Calculated properties

Mg15La6Mn8C [Fm-3m, #225] by PBE → magnetic moment 0.00 μB/atom
In2Co3Ni3C2 [P-4m2, #115] by PBEsol → magnetic moment 0.03 μB/atom
Cu3Au-type Ni3Pt by LDA → magnetic moment 0.47 μB/atom [experiment: saturation moment per atom 0.415 μB (Cu3Au type, 0 K, ordered state)]
ZrFe6Si6 [Cmmm, #65], +2.25% uniaxial deformation along [1-100], cell otherwise fixed by r2SCAN → magnetic moment 0.00 μB/atom
Sr4RuMnO8 [Cmmm] by PBE+U → magnetic moment 0.07 μB/atom
CdCl2-type nickel diiodide [R-3m, #166] by LDA (remark: not the ground state) → magnetic moment 0.62 μB/atom
copper(II) diselenite [C2/c, #15], (010) biaxial strain, ε = -0.75% by rev-vdW-DF2 (remark: not the ground state; doubtful: the smearing may have much effect on the result) → magnetic moment 0.12 μB/atom
Zr2MnSi4 [Cmcm, #63] by PBE → magnetic moment 0.28 μB/atom
CrAuO2 [R-3m, #166], pressurized to 10 GPa by r2SCAN → magnetic moment 0.75 μB/atom
W2TiVO8 [Immm, #71] by LDA+U (remark: not the ground state) → magnetic moment 0.20 μB/atom
HfVS4 [P-6m2, #187], in the ferromagnetic phase by PBEsol → magnetic moment 0.12 μB/atom
Mn2CoAu [P4/mmm, #123], shear strain of +1.8% between the [110] and [001] directions by PBEsol (remark: not the ground state) → magnetic moment 2.20 μB/atom
CsCl-type HfCo by PW91 (remark: not the ground state; doubtful) → magnetic moment 0.23 μB/atom
VPtTe4 [P2/m, #10], (001) in-plane biaxial strain of +2.4%, no out-of-plane cell relaxation by PBEsol → magnetic moment 0.26 μB/atom
VWSSe3 [P3m1, #156] by LDA → magnetic moment 0.09 μB/atom
Mn3Fe3Sn2 [P-6m2, #187], (0001) biaxial strain, ε = +3% by r2SCAN (remark: doubtful: the cell may not be fully relaxed) → magnetic moment 2.30 μB/atom